formula, symmetry, system, functional, remark, result
W3MoSe8, Pmm2, "neutral Se vacancy (site 4 of 4), 24-atom cell, from the pure elements", r2SCAN+rVV10, doubtful: it includes the strain energy of another functional's geometry, defect formation energy 3.33 eV
TiNiSi2(100), Pmmn, 3.8 Å film, DFT (PBEsol), -, density of states within about 0.2 eV of the Fermi level 0.753 states/eV per atom
Sn2SiGeO8, Immm, -, DFT (PBEsol), -, density 6.222 g/cm³; mean distance to the nearest neighbour 1.863 Å; lattice constant a 6.019 Å; lattice constant b 6.367 Å; lattice constant c 6.492 Å; mean distance from Ge to its 6 nearest neighbours 1.924 Å
GeSc2TeS3, Imm2, -, DFT-LDA, -, density 4.327 g/cm³; mean distance to the nearest neighbour 2.459 Å; lattice constant a 5.317 Å; lattice constant b 5.375 Å; lattice constant c 10.38 Å; mean distance from Te to its 4 nearest neighbours 2.717 Å
TiW(010), Cmmm, 9.1 Å film, optB88-vdW, -, density of states within about 0.2 eV of the Fermi level 1.488 states/eV per atom
TaMoS2Se2, P-6m2, "tellurium-on-selenium substitution, 1 in 8", DFT (r2SCAN), doubtful: it includes the strain energy of another functional's geometry, substitution energy 0.75 eV
Al2PAs(100), P-4m2, 17.9 Å film, hybrid DFT (HSE06), -, electron affinity 4.21 eV
Cs2PdI6, I4/mmm, -, DFT (PBE), -, volume 44.2 Å³/atom